{"formula": "anatase-type zirconia", "xc": "PBE", "relative energy (fluorite-type polymorph taken as zero) [meV atom⁻¹]": -63.03}
{"formula": "monoclinic hafnium oxide", "sg": "P21/c", "xc": "PBE", "relative energy (fluorite-type polymorph taken as zero) [meV atom⁻¹]": -89.80}
{"formula": "hexagonal cobalt disilicide (CoSi2)", "sg": "P6/mmm", "xc": "MACE-MPA-0 (machine-learned potential)", "relative energy (fluorite-type polymorph taken as zero) [meV atom⁻¹]": 775.4}
{"formula": "CeO2", "sg": "P42/mnm", "xc": "r2SCAN", "relative energy (fluorite-type polymorph taken as zero) [meV atom⁻¹]": 167.4}
{"formula": "tetragonal thorium dioxide (ThO2)", "sg": "I41/amd", "xc": "SevenNet-l3i5 (machine-learned potential)", "relative energy (fluorite-type polymorph taken as zero) [meV atom⁻¹]": 199.1}
{"formula": "orthorhombic strontium fluoride (SrF2)", "sg": "Pmc21", "xc": "PBE", "relative energy (fluorite-type polymorph taken as zero) [meV atom⁻¹]": 199.1}
{"formula": "CaF2", "sg": "Pmc21", "xc": "PBE+D3(BJ)", "remark": "doubtful: it includes the strain energy of another functional's geometry", "relative energy (fluorite-type polymorph taken as zero) [meV atom⁻¹]": 188.4}
{"formula": "tetragonal nickel disilicide (NiSi2)", "sg": "I4/mmm", "xc": "GFN1-xTB (tight binding)", "remark": "doubtful: it relaxed to a cell whose proportions differ from the given one's by over 8%", "relative energy (fluorite-type polymorph taken as zero) [meV atom⁻¹]": 161.3}